According to DFT (PBE), BaSrNb2O6 [P4/mmm] has a near-Fermi-level density of states (DOS, window half-width ≈ 0.2 eV) of 0.262 states/eV per atom, a VRH shear modulus G of 88.25 GPa, a VRH Young's modulus of 226.0 GPa, an isotropic Poisson ratio (VRH) of 0.280, an isotropic aggregate V<sub>P</sub> of 6.860 km/s and an isotropic aggregate V<sub>S</sub> of 3.790 km/s.